Pd15InBi4 intermetallic in #123, H interstitial defect (H_i) by r2SCAN meta-GGA -> E_bind (single H interstitial) -0.02 eV, relaxation volume of one H interstitial 1.9 Å3, M_tot(host cell + one H atom) − M_tot(host cell) 0.00 Bohr magnetons
calcium zirconium nitride (CaZr4N5) in #87 by r2SCAN meta-GGA -> ΔHf -1.86 eV per atom